According to r2SCAN+rVV10, a fcc Au(111)/hexagonal BN(0001) junction has a minimum interfacial distance of 3.34 Å and an interface dipole barrier of 0.757 eV.
At the r2SCAN+rVV10 level, a trigonal SnS$_2$(0001)/InSe(0001) [P6$_3$/mmc] junction shows an ideal work of separation (W$_{sep}$) of 0.218 J/m², a minimum interfacial distance of 3.54 Å and an interface dipole barrier of -0.0346 eV.
According to r2SCAN+rVV10 with HSE06 band edges, cubic Si(110) covered by rock-salt KF(100), fit 2 has a VBM of KF relative to Si of -5.31 eV and a CBM of KF relative to Si of 1.98 eV.
According to r2SCAN+rVV10, a hexagonal Cr$_2$AlC(0001)/cubic BAs(110) junction (remark: this method failed a lab check: work of separation) has an ideal work of separation (W$_{sep}$) of 3.48 J/m².